* vanadium dioxide(R), at 3 gigapascals: CHGNet 0.3.0 (machine-learned potential) enthalpy relative to anatase -32.21 meV/atom